DFT (LDA) run on CoAl₅ (I4/mcm) finished: DOS near EF (about ±0.4 eV) = 0.344 states/eV per atom
DFT (LDA) run on NiAs-type TiSe (P63/mmc) finished: DOS near EF (about ±0.4 eV) = 0.719 states/eV per atom
optB88-vdW run on YAl₆ (P4/nbm) finished: DOS near EF (about ±0.4 eV) = 0.282 states/eV per atom
DFT-PBEsol run on Zr₆BI₁₂ (R-3), Hf(Zr), 1 out of 12 (remark: doubtful: the average over energy may be far from the value at the Fermi level itself, and can even change the other way) finished: DOS near EF (about ±0.4 eV) = 0.166 states/eV per atom
DFT (LDA) run on Zr₅Ge₃N (P6₃/mcm), Hf(Zr) (8-fold site), 10% Hf doping finished: DOS near EF (about ±0.4 eV) = 0.470 states/eV per atom
SCAN+rVV10 run on Y3PtAu2In3 (P31m), neutral Y-on-In antisite, 27-atom cell finished: DOS near EF (about ±0.4 eV) = 0.478 states/eV per atom
v2-sregTM run on Co₃AlCu₃ (Cm) finished: DOS near EF (about ±0.4 eV) = 0.626 states/eV per atom, DOS spin polarization near EF = -48.77 %, largest local magnetic moment (spin contribution) = 1.763 Bohr magnetons
DFT-HSE06 run on 2H-TaS₂, Si(S), 1 out of 16 finished: DOS near EF (about ±0.4 eV) = 0.451 states/eV per atom
optB88-vdW run on Y₈P₃Te₄Se (R-3m), La(Y) (next to 3 P and 3 Te), 1 out of 16 finished: DOS near EF (about ±0.4 eV) = 0.382 states/eV per atom
WC run on BaPtBiO₆ (P312), Biᵢ[0], 27-atom supercell finished: DOS near EF (about ±0.4 eV) = 0.014 states/eV per atom
N12-SX run on Ba₃Al₅ (P6₃/mmc), V(Ba)[0] (14-fold site), 32-atom supercell finished: DOS near EF (about ±0.4 eV) = 0.395 states/eV per atom
DFT-PBEsol run on rock-salt CrN (Fm-3m), Sc substituting for Cr, 1 in 16 (remark: not the ground state) finished: DOS near EF (about ±0.4 eV) = 0.936 states/eV per atom, DOS spin polarization near EF = 49.32 %, net spin magnetisation per cell = 29.44 Bohr magnetons, largest local magnetic moment (spin contribution) = 1.846 Bohr magnetons
OFR2 run on Ca4Zr3TaN8 (R-3m), As substituting for N (next to 3 Ca and 3 Zr), 1 in 16 finished: DOS near EF (about ±0.4 eV) = 0.147 states/eV per atom
N12 run on ordered Ta₀.₅Nb₀.₅Ru₂Rh (Pmm2), Au(Ru) (site 4 of 4), 1 out of 16 finished: DOS near EF (about ±0.4 eV) = 0.920 states/eV per atom
r²SCAN+SOC run on Sr3Pd4Sb4 (Pmmm), neutral Sb-on-Pd antisite (site 2 of 3), 33-atom cell finished: DOS near EF (about ±0.4 eV) = 0.352 states/eV per atom
rVV10 run on ordered TiSSe₀.₅Te₀.₅ (Pm) finished: DOS near EF (about ±0.4 eV) = 0.662 states/eV per atom